DFT results

LAK on r2SCAN geometries predicts that an In atom (bonded to 6 O; 3.53 Å from the defect) at interstitial H (charge -1; as H on metal; nearest metals Zn at 1.6 Å, In at 1.9 Å, Zn at 2.5 Å, Ga at 3.5 Å and Ga at 3.5 Å) in glassy InGaZnO4 (remark: such values missed their lab check, which had only other elements; a learned potential made the glass; usually not the lowest form at this charge) has a ¹¹⁵In nuclear quadrupole coupling constant (C_Q) of 225 MHz.

r2SCAN predicts that an In atom (bonded to 6 O at 2.10 to 2.60 Å) in indium gallium oxide (amorphous, 2 In per 1 Ga) (quenched, defect-free, sample ID 3) (remark: such values missed their lab check, which had only other elements; a learned potential made the glass) has a ¹¹⁵In nuclear quadrupole coupling constant (C_Q) of 117 MHz and an asymmetry parameter η of the electric field gradient tensor of 0.46.

LAK on r2SCAN geometries predicts that an In atom (bonded to 6 O; 3.82 Å from the defect) at an O vacancy (charge 0; the missing O was bonded to 1 In and 2 Zn; nearest metals Zn at 1.6 Å, Zn at 1.6 Å, In at 1.8 Å, In at 3.1 Å and In at 3.6 Å) in indium zinc oxide (amorphous, 5 In per 1 Zn) (remark: such values missed their lab check, which had only other elements; a learned potential made the glass) has a ¹¹⁵In nuclear quadrupole coupling constant (C_Q) of -229 MHz.

LAK on r2SCAN geometries predicts that an In atom (bonded to 6 O; 3.83 Å from the defect) at interstitial H (charge -1; as a hydroxyl; nearest metals Ga at 2.3 Å, Ga at 2.3 Å, Ga at 2.7 Å, In at 2.8 Å and In at 2.9 Å) in a-InGaZnO (In:Ga:Zn = 2:3:1) (remark: such values missed their lab check, which had only other elements; a learned potential made the glass; metals trap two of the electrons, and in HSE06 such forms are almost never as stable as charge +1) has a ¹¹⁵In nuclear quadrupole coupling constant (C_Q) of -241 MHz.

r2SCAN predicts that an In atom (bonded to 6 O; 3.65 Å from the defect) at interstitial H (charge -1; as a hydroxyl; nearest metals Zn at 2.3 Å, Zn at 2.5 Å, In at 2.6 Å, In at 2.6 Å and In at 2.8 Å) in indium zinc oxide (amorphous, 1 In per 2 Zn) (remark: such values missed their lab check, which had only other elements; a learned potential made the glass; it may ionize in a larger cell; metals trap two of the electrons, and in HSE06 such forms are almost never as stable as charge +1; includes a lasting rearrangement of the glass) has a ¹¹⁵In nuclear quadrupole coupling constant (C_Q) of 102 MHz and an asymmetry parameter η of the electric field gradient tensor of 0.47.

r2SCAN predicts that an In atom (bonded to 4 O; 3.93 Å from the defect) at an O vacancy (charge 0; the missing O was bonded to 2 In and 2 Zn; nearest metals In at 1.2 Å, Zn at 2.0 Å, In at 2.5 Å, Zn at 2.7 Å and Zn at 3.6 Å) in indium zinc oxide (amorphous, 1 In per 5 Zn) (remark: such values missed their lab check, which had only other elements; a learned potential made the glass) has a ¹¹⁵In nuclear quadrupole coupling constant (C_Q) of -173 MHz and an asymmetry parameter η of the electric field gradient tensor of 0.75.

r2SCAN predicts that an In atom (bonded to 6 O at 2.10 to 2.50 Å) in indium gallium oxide (amorphous, 1 In per 2 Ga) (quenched, defect-free, sample ID 6) (remark: such values missed their lab check, which had only other elements; a learned potential made the glass) has a ¹¹⁵In nuclear quadrupole coupling constant (C_Q) of 175 MHz and an asymmetry parameter η of the electric field gradient tensor of 0.39.

HSE06 on r2SCAN geometries predicts that an In atom (bonded to 5 O at 2.07 to 2.22 Å) in amorphous In2O3 (defect-free, quenched sample 5) (remark: such values missed their lab check, which had only other elements; a learned potential made the glass) has a ¹¹⁵In nuclear quadrupole coupling constant (C_Q) of 127 MHz.

r2SCAN predicts that an In atom (bonded to 5 O; 3.55 Å from the defect) at interstitial H (charge -1; as a hydroxyl; nearest metals Zn at 2.4 Å, In at 2.8 Å, In at 2.9 Å, In at 3.0 Å and In at 3.1 Å) in amorphous In-Zn oxide (In:Zn = 2:1) (remark: such values missed their lab check, which had only other elements; a learned potential made the glass; metals trap two of the electrons, and in HSE06 such forms are almost never as stable as charge +1) has a ¹¹⁵In nuclear quadrupole coupling constant (C_Q) of 322 MHz and an asymmetry parameter η of the electric field gradient tensor of 0.23.

LAK on r2SCAN geometries predicts that an In atom (bonded to 6 O; 2.65 Å from the defect) at interstitial H (charge -1; as a hydroxyl; nearest metals In at 2.3 Å, In at 2.4 Å, In at 2.7 Å, In at 2.9 Å and In at 2.9 Å) in indium gallium oxide (amorphous, 3 In per 1 Ga) (remark: such values missed their lab check, which had only other elements; a learned potential made the glass; metals trap two of the electrons, and in HSE06 such forms are almost never as stable as charge +1) has a ¹¹⁵In nuclear quadrupole coupling constant (C_Q) of -96 MHz.

HSE06 on r2SCAN geometries predicts that an In atom (with a share of the trapped electrons; neighbours O at 2.10, 2.13 and 2.24 Å; nearest metal In at 3.11 Å; 2.22 Å from the defect) at interstitial H (charge -1; as a hydroxyl; nearest metals In at 2.2 Å, Zn at 2.3 Å, Zn at 2.3 Å, Zn at 2.5 Å and Zn at 2.8 Å) in indium zinc oxide (amorphous, 1 In per 1 Zn) (remark: such values missed their lab check, which had only other elements; a learned potential made the glass; it may ionize in a larger cell; metals trap two of the electrons, and in HSE06 such forms are almost never as stable as charge +1) has a ¹¹⁵In nuclear quadrupole coupling constant (C_Q) of -286 MHz and an asymmetry parameter η of the electric field gradient tensor of 0.77.

HSE06 on r2SCAN geometries predicts that an In atom (bonded to 6 O; to 5 O without the defect; 3.84 Å from the defect) at an O vacancy holding one H (charge +1; as H on metal; the missing O was bonded to 1 In and 2 Ga; nearest metals Ga at 1.7 Å, Ga at 2.1 Å, In at 2.5 Å, Ga at 3.0 Å and Zn at 3.6 Å) in a-InGaZnO (In:Ga:Zn = 3:2:1) (remark: such values missed their lab check, which had only other elements; a learned potential made the glass) has a ¹¹⁵In nuclear quadrupole coupling constant (C_Q) of -139 MHz.

r2SCAN gives an In atom (neighbours O at 2.05, 2.14, 2.20 and 2.42 Å; H at 1.74 Å; nearest metal Ga at 3.24 Å; 1.74 Å from the defect) at an O vacancy with one H 2.1 Å away (charge -1; as H on metal; the missing O was bonded to 2 In and 1 Ga; the metals nearest to the vacant site are Ga at 1.6 Å, In at 2.0 Å, In at 2.2 Å, In at 3.7 Å and Ga at 3.7 Å) in indium gallium oxide (amorphous, 1 In per 1 Ga) (remark: such values missed their lab check, which had only other elements; a learned potential made the glass; it may ionize in a larger cell; metals trap two of the electrons, and in HSE06 such forms are almost never as stable as charge +1) a ¹¹⁵In nuclear quadrupole coupling constant (C_Q) of -435 MHz and an asymmetry parameter η of the electric field gradient tensor of 0.26.

HSE06 on r2SCAN geometries gives an In atom (bonded to 6 O; 3.98 Å from the defect) at an O vacancy (charge 0; the missing O was bonded to 2 In and 2 Zn; nearest metals In at 1.5 Å, In at 2.0 Å, Zn at 2.5 Å, Zn at 2.9 Å and Zn at 3.0 Å) in indium zinc oxide (amorphous, 1 In per 3 Zn) (remark: such values missed their lab check, which had only other elements; a learned potential made the glass; includes a lasting rearrangement of the glass) a ¹¹⁵In nuclear quadrupole coupling constant (C_Q) of -71 MHz.

HSE06 on r2SCAN geometries gives an In atom (bonded to 5 O at 2.06 to 2.26 Å) in a-InGaZnO (In:Ga:Zn = 4:1:1) (quenched, defect-free, sample ID 5) (remark: such values missed their lab check, which had only other elements; a learned potential made the glass) a ¹¹⁵In nuclear quadrupole coupling constant (C_Q) of 162 MHz.

r2SCAN predicts that an In atom (bonded to 5 O at 2.06 to 2.17 Å) in a-InGaZnO (In:Ga:Zn = 3:1:1) (quenched, defect-free, sample ID 5) (remark: such values missed their lab check, which had only other elements; a learned potential made the glass; the sign means little, as η is near 1) has a ¹¹⁵In nuclear quadrupole coupling constant (C_Q) of -181 MHz and an asymmetry parameter η of the electric field gradient tensor of 0.97.

LAK on r2SCAN geometries predicts that an In atom (neighbours O at 2.05, 2.06, 2.11, 2.15 and 2.30 Å; nearest metal In at 3.30 Å; 3.4 Å from the defect) at interstitial H (charge +1; as a hydroxyl; nearest metals Ga at 2.4 Å, In at 2.6 Å, In at 2.8 Å, In at 2.9 Å and Zn at 3.2 Å) in amorphous In-Ga-Zn oxide (In:Ga:Zn = 10:1:1) (remark: such values missed their lab check, which had only other elements; a learned potential made the glass; includes a lasting rearrangement of the glass; the sign means little, as η is near 1) has a ¹¹⁵In nuclear quadrupole coupling constant (C_Q) of 241 MHz and an asymmetry parameter η of the electric field gradient tensor of 0.99.